DFT results

Within r2SCAN+rVV10 with HSE06 band edges, a hexagonal ZnO(10-10)/t-ZrO2(001) stack is found to have a valence-band offset (ZnO minus ZrO2) of 1.36 eV and a conduction-band offset (ZnO minus ZrO2) of -1.81 eV.
Within r2SCAN+rVV10 with HSE06 band edges, Pm-3m HoRh(110) on Fm-3m CdF2(110), fit 2 (remark: this method failed a lab check: a barrier's change between two metals on one substrate; 4f levels left out) is found to have an electron barrier height of -0.0675 eV and a hole barrier height of 5.29 eV.
Within r2SCAN+rVV10, a cubic PdCu3(111)/α-B6O(10-11) stack is found to have a minimum distance across the interface d_min of 1.97 Å and a dipole-induced potential shift at the interface of -0.851 eV.
Within r2SCAN+rVV10 with HSE06 band edges, a trigonal MgI2(0001)/trigonal Ge2As2Te5(0001) stack is found to have a valence-band offset (MgI2 minus Ge2As2Te5) of -2.03 eV and a conduction-band offset (MgI2 minus Ge2As2Te5) of 1.66 eV.